DFT results

Si(100)-(2×1), with one H on each dimer atom, reaction Si-H* + Hf(MeCp)2Me(OMe) → Si-Hf(MeCp)2(OMe)* + CH4 (ligand exchange on a hydrogen-ended surface), 1.18 nm² cell / r²SCAN+rVV10 / length of the newly formed Hf-Si bond in the product 2.87 Å